First-principles data

formula, symmetry, case, method, result
TaNbPd4, Cmmm, -1% biaxial strain in the (001) plane, r2SCAN, longest distance from Nb to its first shell of neighbours 2.806 Å; strain normal to the (001) plane 0.688 %
beta-NbPt3, -, under an applied pressure of 15 GPa, r2SCAN, longest distance from Nb to its first shell of neighbours 2.806 Å; change in volume -4.741 %
ordered Nb3In0.25Al0.75, "Pmmm, no. 47", uniaxial strain ε = +1.5% along [010], r2SCAN, longest distance from Nb to its first shell of neighbours 3.258 Å; mean transverse strain -0.426 %